Relaxed structures from a DFT study of the reaction SiH3CH3* → SiH2CH3* + H* on Si-terminated tetragonal MoSi2(112) precovered with 6.5 Br per nm²

They can include metastable forms and reference structures, such as a clean host or a free molecule. Learned potentials proposed many of the starting structures, and made any amorphous part.

A slab (Br8Mo24Si60), relaxed in rev-vdW-DF2 with the first 48 atoms held:
92
Lattice="12.8556 0 0 -3.222 9.6417 0 0 0 27.5" pbc="T T F"
Si 3.178 3.18 6
Si 9.606 3.18 6
Si -0.039 6.394 6
Si 6.389 6.394 6
Si 3.172 9.608 6
Si 9.6 9.608 6
Si 5.609 2.397 6.673
Si 12.036 2.397 6.673
Si 2.392 5.611 6.673
Si 8.82 5.611 6.673
Si -0.825 8.825 6.673
Si 5.603 8.825 6.673
Mo 1.581 1.583 7.321
Mo 8.009 1.583 7.321
Mo 4.793 4.797 7.321
Mo 11.22 4.797 7.321
Mo 1.576 8.011 7.321
Mo 8.004 8.011 7.321
Si 3.982 0.769 7.968
Si 10.41 0.769 7.968
Si 0.765 3.983 7.968
Si 7.193 3.983 7.968
Si 3.977 7.197 7.968
Si 10.404 7.197 7.968
Si 3.196 3.199 8.641
Si 9.624 3.199 8.641
Si -0.02 6.413 8.641
Si 6.407 6.413 8.641
Si 3.191 9.627 8.641
Si 9.619 9.627 8.641
Mo 5.597 2.385 9.289
Mo 12.024 2.385 9.289
Mo 2.38 5.599 9.289
Mo 8.808 5.599 9.289
Mo -0.836 8.813 9.289
Mo 5.591 8.813 9.289
Si 1.57 1.571 9.937
Si 7.997 1.571 9.937
Si 4.781 4.785 9.937
Si 11.209 4.785 9.937
Si 1.564 7.999 9.937
Si 7.992 7.999 9.937
Si 4 0.787 10.609
Si 10.428 0.787 10.609
Si 0.784 4.001 10.609
Si 7.212 4.001 10.609
Si 3.995 7.215 10.609
Si 10.423 7.215 10.609
Mo 3.196 3.192 11.23
Mo 9.615 3.196 11.241
Mo -0.026 6.397 11.248
Mo 9.623 9.618 11.241
Mo 6.388 6.398 11.281
Mo 3.196 9.611 11.255
Si 5.58 2.398 11.892
Si 12.022 2.387 11.887
Si 2.344 5.649 11.851
Si 8.773 5.643 11.864
Si -0.813 8.825 11.869
Si 5.616 8.831 11.867
Si 1.619 1.589 12.624
Si 8.05 1.623 12.639
Si -1.498 4.744 12.578
Si 4.912 4.72 12.636
Si 1.543 7.994 12.749
Si 8.039 8.028 12.809
Mo 10.437 0.827 13.133
Mo -2.385 7.231 13.131
Mo 4.016 0.782 13.152
Mo 0.818 3.96 13.164
Mo 7.257 3.951 13.235
Mo 4 7.261 13.211
Si 6.329 6.624 13.828
Si -3.189 9.556 13.818
Si 3.228 9.573 13.782
Si -0.014 6.273 13.885
Si 2.991 4.952 14.035
Si 9.511 5.149 14.095
Si 9.447 2.815 14.419
Si 5.892 2.133 14.492
Si -0.571 2.2 14.504
Si 2.922 2.659 14.488
Si -0.555 8.651 14.468
Si 5.734 8.969 14.506
Br 6.85 5.252 15.639
Br 3.213 6.564 15.744
Br -0.551 1.671 16.72
Br 5.906 1.857 16.735
Br 2.626 2.838 16.731
Br 9.2 2.973 16.702
Br -0.548 8.535 16.732
Br 5.751 8.81 16.76
